Simulation summary

[r2SCAN+U] VBr2 (Pnnm): computed direct band gap = 2.29 eV
[r2SCAN meta-GGA] CoFe3P2 (No. 11): max. atomic moment = 2.69 Bohr magnetons, magnetization = 0.92 T, absolute DOS spin polarization at E_F = 54 %, energy advantage of parallel spin alignment over the best alternative arrangement = 40 meV per magnetic atom
[r2SCAN+rVV10] Sc7Mn2S10 (No. 12): crystal density = 3.57 g/cm³, signed distance to the hull of all other phases (positive above) = 39 meV atom⁻¹, E_coh per atom = 5.50 eV atom⁻¹, electronic DOS g(E_F) = 0.39 per eV per atom
[r2SCAN+U] GaFeO3 (No. 33): formation energy from the elements = -1.86 eV atom⁻¹
[DFT (PBE)] BiNaS2 (No. 166): crystal density = 5.03 g/cm³, E_coh per atom = 3.19 eV atom⁻¹
[r2SCAN meta-GGA] LaNiAl3 (I4mm): formation energy from the elements = -0.57 eV atom⁻¹
[HSE06 hybrid DFT] SrTeO3 (No. 161): computed direct band gap = 4.98 eV
[PBE0] LaF3 (No. 194): magnetization M = 0.00 Bohr magnetons per atom